Calculated properties

gas-phase dissociative ionization e⁻ + AsH2(NHtBu) → AsH(NHtBu)⁺ + H + 2 e⁻ / r2SCAN-D4//ωB97X-D3(BJ) (remark: not checked against measurements) / thermochemical threshold E<sub>th</sub>(0 K): 9.50 eV
electron-impact ion-pair formation from gas-phase HO<sub>2</sub> giving OH⁺ and O⁻, parent molecule: hydroperoxyl radical / CCSD(T)//ωB97X-D3(BJ) (remark: not checked against measurements) / thermochemical threshold E<sub>th</sub>(0 K): 14.24 eV
the gas-phase dissociative ionization e⁻ + n-C6H14 → CH3CHCH2CH2CH2CH3⁺ + H + 2 e⁻, parent molecule: hexane / PBE0-D3(BJ)//ωB97X-D3(BJ) / thermochemical threshold E<sub>th</sub>(0 K): 10.97 eV
gas-phase dissociative ionization e⁻ + HfCp2Cl → HfCp2 + Cl⁺ + 2 e⁻ / PBE0-D3(BJ)//ωB97X-D3(BJ) (remark: not checked against measurements; a ground state's spin is unsure) / thermochemical threshold E<sub>th</sub>(0 K): 18.34 eV
fragmentation of an isolated C<sub>2</sub>F<sub>3</sub> molecule into CF<sub>2</sub>⁻ and CF upon electron attachment, parent molecule: trifluorovinyl radical / PBE0-D3(BJ)//ωB97X-D3(BJ) (remark: not checked against measurements) / thermochemical threshold E<sub>th</sub>(0 K): 2.85 eV
gas-phase ion-pair formation e⁻ + Cu(OH)(dmap) → Cu(dmap)⁺ + OH⁻ + e⁻, dmap: 1-dimethylamino-2-propoxo / B2GP-PLYP-D3(BJ)//ωB97X-D3(BJ) (remark: not checked against measurements) / thermochemical threshold E<sub>th</sub>(0 K): 8.62 eV
the gas-phase ion-pair formation e⁻ + BrNO → NBr⁺ + O⁻ + e⁻ / B2GP-PLYP-D3(BJ)//ωB97X-D3(BJ) (remark: not checked against measurements; spin-contaminated) / thermochemical threshold E<sub>th</sub>(0 K): 14.62 eV
gas-phase dissociative electron attachment e⁻ + iPr-fmd → (CH3)2CHNCH + NiPr⁻, parent molecule: the neutral radical of the N,N'-diisopropylformamidinato ligand / B2GP-PLYP-D3(BJ)//ωB97X-D3(BJ) (remark: not checked against measurements) / thermochemical threshold E<sub>th</sub>(0 K): 3.24 eV
gas-phase dissociative electron attachment e⁻ + Pt(CO)2(NCMe) → Pt(CO)(NCMe)⁻ + CO, NCMe: acetonitrile / B2GP-PLYP-D3(BJ)//ωB97X-D3(BJ) (remark: not checked against measurements) / thermochemical threshold E<sub>th</sub>(0 K): 0.24 eV
the gas-phase dissociative electron attachment e⁻ + Al(CH2tBu)Cl2 → AlCl2 + CH2tBu⁻ / B2GP-PLYP-D3(BJ)//ωB97X-D3(BJ) (remark: not checked against measurements) / thermochemical threshold E<sub>th</sub>(0 K): 3.35 eV
the gas-phase dissociative ionization e⁻ + HfH3Cl → HfH2Cl⁺ + H + 2 e⁻ / r2SCAN-D4//ωB97X-D3(BJ) (remark: not checked against measurements) / thermochemical threshold E<sub>th</sub>(0 K): 10.71 eV
Cl⁻ production by DEA to gas-phase TiCl<sub>3</sub>(NCO) with TiCl<sub>2</sub>(NCO) as the neutral fragment / ωB97M-V//ωB97X-D3(BJ) (remark: not checked against measurements) / thermochemical threshold E<sub>th</sub>(0 K): 0.09 eV
the gas-phase dissociative ionization e⁻ + ScCl2(NEtMe) → ScCl(NEtMe)⁺ + Cl + 2 e⁻ / r2SCAN-D4//ωB97X-D3(BJ) (remark: not checked against measurements) / thermochemical threshold E<sub>th</sub>(0 K): 11.02 eV
the gas-phase dissociative electron attachment e⁻ + IrCl2Br → IrClBr⁻ + Cl / ωB97M-V//ωB97X-D3(BJ) (remark: not checked against measurements) / thermochemical threshold E<sub>th</sub>(0 K): -0.70 eV
gas-phase dissociative electron attachment e⁻ + ZnMe(OPh) → ZnMe + OPh⁻ / r2SCAN-D4//ωB97X-D3(BJ) (remark: not checked against measurements) / thermochemical threshold E<sub>th</sub>(0 K): 0.88 eV
electron-impact ion-pair formation from gas-phase ZnBrI giving ZnI⁺ and Br⁻ / CCSD(T)//ωB97X-D3(BJ) (remark: not checked against measurements) / thermochemical threshold E<sub>th</sub>(0 K): 8.85 eV
O⁺ fragment ion production via e⁻ + SOI<sub>2</sub> → SI<sub>2</sub> + O⁺ + 2e⁻ in the gas phase / r2SCAN-D4//ωB97X-D3(BJ) (remark: not checked against measurements) / thermochemical threshold E<sub>th</sub>(0 K): 17.92 eV
gas-phase dissociative electron attachment e⁻ + RhCp(chd) → Rh(chd) + Cp⁻, chd: 1,3-cyclohexadiene / B2GP-PLYP-D3(BJ)//ωB97X-D3(BJ) (remark: not checked against measurements) / thermochemical threshold E<sub>th</sub>(0 K): 3.13 eV
H⁺ fragment ion production via e⁻ + AlH<sub>2</sub>(NCO) → AlH(NCO) + H⁺ + 2e⁻ in the gas phase / ωB97M-V//ωB97X-D3(BJ) (remark: not checked against measurements) / thermochemical threshold E<sub>th</sub>(0 K): 17.11 eV
gas-phase ion-pair formation e⁻ + AsH2(OiPr) → AsH(OiPr)⁺ + H⁻ + e⁻ / PBE0-D3(BJ)//ωB97X-D3(BJ) (remark: not checked against measurements) / thermochemical threshold E<sub>th</sub>(0 K): 9.97 eV
gas-phase dissociative electron attachment e⁻ + AlH(vinyl) → Al(vinyl)⁻ + H / ωB97M-V//ωB97X-D3(BJ) (remark: not checked against measurements) / thermochemical threshold E<sub>th</sub>(0 K): 1.83 eV
electron-induced dipolar dissociation of gaseous Se(OH)<sub>2</sub> into Se(OH)⁺ and OH⁻ / r2SCAN-D4//ωB97X-D3(BJ) (remark: not checked against measurements) / thermochemical threshold E<sub>th</sub>(0 K): 10.27 eV
ionizing electron–P(SiH<sub>3</sub>)<sub>3</sub> collision producing P(SiH<sub>3</sub>)<sub>2</sub> + SiH<sub>3</sub>⁺ + 2e in the gas phase / ωB97M-V//ωB97X-D3(BJ) (remark: not checked against measurements) / thermochemical threshold E<sub>th</sub>(0 K): 11.16 eV
electron-impact ion-pair formation from gas-phase MoS<sub>3</sub> giving MoS<sub>2</sub>⁺ and S⁻ / PBE0-D3(BJ)//ωB97X-D3(BJ) (remark: not checked against measurements; the double hybrid and the other functionals disagree) / thermochemical threshold E<sub>th</sub>(0 K): 10.22 eV
gas-phase DI channel e⁻ + HSO<sub>2</sub> → 2e⁻ + S(O)H⁺ + O / ωB97M-V//ωB97X-D3(BJ) (remark: not checked against measurements) / thermochemical threshold E<sub>th</sub>(0 K): 13.71 eV
the gas-phase ion-pair formation e⁻ + GeCl(NH2)3 → Ge(NH2)3⁺ + Cl⁻ + e⁻ / ωB97M-V//ωB97X-D3(BJ) (remark: not checked against measurements) / thermochemical threshold E<sub>th</sub>(0 K): 6.71 eV
gas-phase dissociative ionization e⁻ + AlMe3(NCMe) → AlMe2(NCMe) + CH3⁺ + 2 e⁻, NCMe: acetonitrile / B2GP-PLYP-D3(BJ)//ωB97X-D3(BJ) (remark: not checked against measurements) / thermochemical threshold E<sub>th</sub>(0 K): 12.91 eV
the gas-phase dissociative ionization e⁻ + BH(NMe3) → BH + NMe3⁺ + 2 e⁻ / CCSD(T)//ωB97X-D3(BJ) (remark: not checked against measurements; a ground state's spin is unsure) / thermochemical threshold E<sub>th</sub>(0 K): 8.87 eV
I⁻ production by DEA to gas-phase GeF<sub>3</sub>I with GeF<sub>3</sub> as the neutral fragment / CCSD(T)//ωB97X-D3(BJ) (remark: not checked against measurements) / thermochemical threshold E<sub>th</sub>(0 K): -0.16 eV
gas-phase dissociative electron attachment e⁻ + GaMe2F → GaMeF + CH3⁻ / ωB97M-V//ωB97X-D3(BJ) (remark: not checked against measurements) / thermochemical threshold E<sub>th</sub>(0 K): 3.15 eV
gas-phase dissociative ionization e⁻ + Ga(C5Me5)Me2 → Ga(C5Me5)Me⁺ + CH3 + 2 e⁻ / B2GP-PLYP-D3(BJ)//ωB97X-D3(BJ) (remark: not checked against measurements) / thermochemical threshold E<sub>th</sub>(0 K): 7.83 eV
gas-phase dissociative ionization e⁻ + AlH3(thf) → AlH2(thf) + H⁺ + 2 e⁻, thf: tetrahydrofuran / ωB97M-V//ωB97X-D3(BJ) (remark: not checked against measurements) / thermochemical threshold E<sub>th</sub>(0 K): 17.25 eV